DFT results

Formula	Symmetry	Case	Method	Median free path of the heat carriers [nm]	Median group velocity of heat-carrying phonons [km s⁻¹]	Median relaxation time τ of the heat carriers [ps]
Nb3B4	Immm	at 600 K	r2SCAN	65	4.2	15
Nb3O7F	Cm	at a temperature of 600 K	r2SCAN	3.6	3.4	1.0